formula	symmetry	method	ΔH_mix relative to NbCo2 (Fd-3m) and MoCo2 (Fd-3m) [meV per atom]
Co4MoNb	F-43m, cubic	MACE-MPA-0 (machine-learned potential)	-3.716